{"compound": "(001)-oriented SrRuO3/P4mm-BaTiO3/SrRuO3 heterostructure with RuO2-terminated electrodes under short-circuit boundary conditions", "system": "17 cation planes thick, ending in BaO, cubic perovskite SrRuO3 strained to fit the film, abrupt single-domain model, with Pb in place of all the outermost cations at its top interface, polarized away from the top interface", "method": "TASK on r2SCAN+rVV10 geometries", "remark": "not checked against measurements; a band edge is near the Fermi level in r2SCAN+rVV10, so carriers may spill into the film; sensitive to spin in the reference capacitor", "Φ_n(top interface) − Φ_n(stoichiometric top interface) [eV]": -0.14}